## InGa3N2As2 (space group R3m, No. 160), O incorporated on the N sublattice (next to 4 Ga), 25% O-doped
r2SCAN results
cell parameter a: 3.704 Å
lattice parameter c: 36.87 Å
average of the 4 shortest interatomic distances from the doping site: 2.127 Å
relative change in volume per atom: 2.273 %

## Mg2Zn6S5Se3 (space group P3m1, No. 156), Li incorporated on the Zn sublattice (site 3 of 6), 1 out of 18
r2SCAN results
cell parameter a: 3.922 Å
lattice parameter c: 25.86 Å
average of the 4 shortest interatomic distances from the doping site: 2.456 Å
relative change in volume per atom: 0.105 %

## intermetallic Y2Pd4CuGa3 (space group C222, No. 21), Ni incorporated on the Pd sublattice (site 2 of 3), 1 out of 12
r2SCAN results
cell parameter a: 5.668 Å
b lattice parameter: 5.658 Å
lattice parameter c: 11.07 Å
average of the 8 shortest interatomic distances from the doping site: 2.611 Å
relative change in volume per atom: -0.985 %

## tetragonal Pt3Al (space group P4/mbm, No. 127), W incorporated on the Pt sublattice (site 3 of 3), 1 out of 24
r2SCAN results
remark: doubtful: the cells may differ in a second way, such as a distortion that only some of them made, so their differences needn't come from the stated change
cell parameter a: 5.501 Å
lattice parameter c: 7.828 Å
average of the 12 shortest interatomic distances from the doping site: 2.756 Å
relative change in volume per atom: 0.393 %

## intermetallic Mg3Ga13 (space group Amm2, No. 38)
r2SCAN results
cell parameter a: 8.247 Å
b lattice parameter: 8.301 Å
lattice parameter c: 8.399 Å

## intermetallic Ti5TaIr2 (space group P-4m2, No. 115), Ru incorporated on the Ir sublattice, 1 out of 8
r2SCAN results
cell parameter a: 5.029 Å
lattice parameter c: 5.003 Å
average of the 12 shortest interatomic distances from the doping site: 2.808 Å
relative change in volume per atom: 0.044 %

## lithium iron titanium oxide LiFeTi2O6 (space group R3, No. 146), Cd incorporated on the Li sublattice, 1 out of 4
r2SCAN results
remark: not the ground state
cell parameter a: 5.075 Å
lattice parameter c: 13.90 Å
average of the 6 shortest interatomic distances from the doping site: 2.261 Å
relative change in volume per atom: 2.931 %

## intermetallic Ba2Pt3AuGa4 (space group P-4m2, No. 115)
r2SCAN results
cell parameter a: 4.566 Å
lattice parameter c: 10.29 Å